Formula  Method  Remark  Adsorbate Ti–N bond length [Å]
Ti(CH3CH(CH3)OH)(NH2) adsorbed on N/Ti-terminated TiN(100)  rev-vdW-DF2  some starts fell apart, so it may be short-lived  2.02